{"compound": "AuBiPb", "space_group": "F-43m, cubic", "method": "DFT-r2SCAN", "total magnetic moment per atom [Bohr magnetons per atom]": 0.00}
{"compound": "gamma-MnS", "method": "r2SCAN+rVV10", "total magnetic moment per atom [Bohr magnetons per atom]": 0.00}
{"compound": "Ag2Al7Y3", "space_group": "R-3m, rhombohedral", "method": "DFT-r2SCAN", "total magnetic moment per atom [Bohr magnetons per atom]": 0.00}
{"compound": "CaLaSi4Tc4", "space_group": "P4/mmm, tetragonal", "method": "DFT-r2SCAN", "remark": "the magnetic order is undecided", "total magnetic moment per atom [Bohr magnetons per atom]": 0.00}
{"compound": "HgIn2S2", "space_group": "P-3m1, trigonal", "method": "r2SCAN+rVV10", "total magnetic moment per atom [Bohr magnetons per atom]": 0.00}
{"compound": "Cl4PSZr4", "space_group": "P-3m1, trigonal", "method": "vdW-DF3-opt2", "total magnetic moment per atom [Bohr magnetons per atom]": 0.00}
{"compound": "BrClLiO2", "space_group": "C2/m, monoclinic", "method": "r2SCAN+D4", "total magnetic moment per atom [Bohr magnetons per atom]": 0.00}
{"compound": "Ba2BiCaP", "space_group": "P-6m2, hexagonal", "method": "DFT-r2SCAN", "total magnetic moment per atom [Bohr magnetons per atom]": 0.00}
{"compound": "BrSeY", "space_group": "Pmmn, orthorhombic", "method": "r2SCAN+D4", "total magnetic moment per atom [Bohr magnetons per atom]": 0.00}
{"compound": "SeTeTi", "space_group": "P2/m, monoclinic", "method": "DFT-r2SCAN", "total magnetic moment per atom [Bohr magnetons per atom]": 0.00}
{"compound": "Al2KNaS4", "space_group": "I-4, tetragonal", "method": "r2SCAN+rVV10", "total magnetic moment per atom [Bohr magnetons per atom]": 0.00}
{"compound": "Li7PbSi2", "space_group": "Cmmm, orthorhombic", "method": "DFT-r2SCAN", "total magnetic moment per atom [Bohr magnetons per atom]": 0.00}